DFT results

We ran transition-state theory on rev-vdW-DF2//r2SCAN+rVV10 on the reaction O-H* + MoOCl4 → O-MoOCl3* + HCl at a full inhibitor layer of (dimethylamino)trimethylsilane (bound by SiMe3(NMe2) + H* → SiC3H9* + C2H7N; 2.8 per nm²) on OH-terminated amorphous SiO2 (4.1 OH nm⁻²) (in-plane cell area 1.45 nm², pressure of the gas 10 Pa) (remark: not checked against measurements; one patch of a glass that a learned potential made; the slab has a lower form; with estimated vibrations) and found that its log10 of the net turnover frequency in s⁻¹ at 250 °C, neglecting competing reactions is -19.3, its log10 of the net turnover frequency in s⁻¹ at 400 °C, neglecting competing reactions is -15.2 and its log10 of the net turnover frequency in s⁻¹ at 550 °C, neglecting competing reactions is -12.6.